First-principles data

* D03 Fe$_3$Si (110) deposited on cubic Fe$_4$N (110): r2SCAN+rVV10 ideal work of separation (W$_{sep}$) 4.17 J/m2, shortest distance across the interface 2.42 angstrom, contact potential 0.846 eV
* RuAl (110) in contact with MoC (10$\bar{1}$1): r2SCAN+rVV10 separation work 4.10 J/m2, adhesion work (no more than twice the surface energy of the metal) 4.10 J/m2, contact angle 58.8 deg, interlayer distance at the interface 2.11 angstrom
* P42/mnm GeO2(101) on P4bm Ba2TiSi2O8(100): r2SCAN+rVV10 ideal work of separation (W$_{sep}$) 1.15 J/m2, shortest distance across the interface 1.85 angstrom, interface dipole potential 2.45 eV
* rutile RuO$_2$ (101) deposited on cubic InP (110): r2SCAN+rVV10 (remark: this method failed a lab check: work of separation) ideal work of separation (W$_{sep}$) 1.16 J/m2
* two-layer PbF$_4$: r2SCAN+rVV10 work of adhesion (W$_{ad}$) 0.425 J/m2, in-plane interlayer spring constant per unit area (k$_∥$) 35.3 GPa/nm, vertical distance between the layers' facing surface atoms -0.095 angstrom
* cubic CoSi (111) deposited on rhombohedral MoS$_2$ (0001): r2SCAN+rVV10 (remark: this method failed a lab check: work of separation) ideal work of separation (W$_{sep}$) 1.51 J/m2
* fcc Ag (110) deposited on monoclinic Pt$_3$Si (10$\bar{1}$): r2SCAN+rVV10 ideal work of separation (W$_{sep}$) 2.48 J/m2, shortest distance across the interface 2.70 angstrom, contact potential -0.970 eV
* P-3m1 Mg3Sb2(10-11) on I-42m Cu2CdGeTe4(001): r2SCAN+rVV10 ideal work of separation (W$_{sep}$) 0.593 J/m2, shortest distance across the interface 2.56 angstrom, interface dipole potential -0.589 eV
* P-4m2 AlGaAs2(100) [zincblende (110)] on P-3m1 CaMg2As2(10-11): r2SCAN+rVV10 ideal work of separation (W$_{sep}$) 0.544 J/m2, shortest distance across the interface 2.58 angstrom, interface dipole potential 1.14 eV
* zinc-blende ZnTe (110) deposited on tetragonal AcOCl (001), coincidence cell 2: r2SCAN+rVV10 ideal work of separation (W$_{sep}$) 0.303 J/m2, shortest distance across the interface 2.62 angstrom, interface dipole potential 0.410 eV
* P3121 IrGe4(10-11) on Pm-3m LaZn(110), fit 2: r2SCAN+rVV10 ideal work of separation (W$_{sep}$) 2.41 J/m2, shortest distance across the interface 2.45 angstrom, contact potential 1.50 eV
* hexagonal LaSeF (10$\bar{1}$2) deposited on tetragonal BaTiO$_3$ (110), coincidence cell 2: r2SCAN+rVV10 ideal work of separation (W$_{sep}$) 1.44 J/m2, shortest distance across the interface 2.23 angstrom, interface dipole potential 0.294 eV